formula, space group, theory, remark, result
AgAu5Cu, "Imm2, no. 44", EAM (force field), doubtful: the cell and its end members may not have kept one structure, alloy formation enthalpy from the Immm parent compounds Ag6Cu and Au6Cu -17.48 meV atom⁻¹
MgPb2Sn2S5, "R3m, no. 160", HSE06, -, calculated widest band gap in the vicinity of the Fermi level 0.304 eV; calculated electronic gap between occupied and empty levels 0.304 eV